Simulation summary

With r2SCAN, we obtain for the 96 O atoms in a-InGaZnO4 (low density, 4.75 g/cc) (melt-quench model no. 3, without defects) (remark: not checked against measurements; a learned potential made the glass) an average initial-state O 1s binding energy shift of the 11 atoms bonded to 2 Ga and 1 Zn, relative to the average over all O atoms of 0.10 eV, an average initial-state O 1s binding energy shift of the 4 atoms bonded to 1 Ga and 2 Zn, relative to the average over all O atoms of -0.30 eV, an average initial-state O 1s binding energy shift of the 3 atoms bonded to 1 Ga and 3 Zn, relative to the average over all O atoms of 0.27 eV, an average initial-state O 1s binding energy shift of the 9 atoms bonded to 2 In and 1 Ga, relative to the average over all O atoms of -0.02 eV, a mean deviation of the initial-state 1s binding energy from the all-oxygen average for the 5 oxygen atoms bonded to 2 In, 1 Ga and 1 Zn of 0.29 eV and an average initial-state O 1s binding energy shift of the 7 atoms bonded to 2 In and 1 Zn, relative to the average over all O atoms of -0.23 eV.